With rev-vdW-DF2, we obtain for AlF<sub>3</sub>* on Al-terminated Al<sub>3</sub>Ti(110) (remark: this method missed its lab check) an E<sub>ads</sub> (negative if bound) of -2.15 eV and a formation energy relative to Al(s), HF(g) and H<sub>2</sub>(g) of -5.87 eV. With vdW-DF2, we obtain for Ni(CO)<sub>4</sub>/Cu(111), clean surface (1.14 intact molecules per nm²) (remark: the same calculation in r2SCAN+rVV10 missed its lab check) an adsorption energy E<sub>ads</sub> (negative = exothermic) of -0.34 eV. With optB88-vdW//rev-vdW-DF2, we obtain for adsorbed NH<sub>3</sub> on Ir(111) with preadsorbed F at 13.6 atoms/nm² (slab area 1.03 × 10⁻¹⁴ cm² per cell) (remark: the same calculation in rev-vdW-DF2 missed its lab check on clean surfaces) an E<sub>ads</sub> (negative if bound) of -3.07 eV and an adsorption energy penalty vs. the clean surface (positive = weaker binding) of -1.80 eV. Calculations on Ti(N(CH3)2)4 adsorbed on Al-terminated γ-TiAl(110) with RPBE//rev-vdW-DF2 (remark: the same calculation in rev-vdW-DF2 missed its lab check) yield an E<sub>ads</sub> (negative if bound) of 0.43 eV and a formation energy referenced to solid Ti and gas-phase CH<sub>4</sub>, NH<sub>3</sub> and H<sub>2</sub> of 8.16 eV. Calculations on HCl on α-cristobalite SiO<sub>2</sub>(101) with 4.9 single silanols per nm² (0.61 intact molecules per nm²) with RPA+rSE@PBEsol//r2SCAN+rVV10 (remark: not checked against measurements) yield an adsorption energy E<sub>ads</sub> (negative = exothermic) of -0.33 eV. Calculations on AlCl3 on W(110) with RPBE//rev-vdW-DF2 (remark: the same calculation in rev-vdW-DF2 missed its lab check; some starts fell apart, so it may be short-lived) yield an E<sub>ads</sub> (negative if bound) of -1.43 eV and a formation energy relative to Al(s), HCl(g) and H<sub>2</sub>(g) of -4.31 eV. With RPBE//rev-vdW-DF2, we obtain for cyclo[CH(SiCl3)CHCHCHCH] adsorbed on Si-terminated CoSi2(111) (remark: the same calculation in rev-vdW-DF2 missed its lab check) an E<sub>ads</sub> (negative if bound) of 0.38 eV and an E<sub>form</sub> using HCl, SiH<sub>4</sub>, CH<sub>4</sub> and H<sub>2</sub> gases as references of 4.89 eV. With ωB97M-V//r2SCAN+rVV10, we obtain for adsorbed CHF<sub>3</sub> on an unsupported WSe<sub>2</sub> monolayer (0.66 intact molecules per nm²) (remark: not checked against measurements) an adsorption energy E<sub>ads</sub> (negative = exothermic) of -0.20 eV.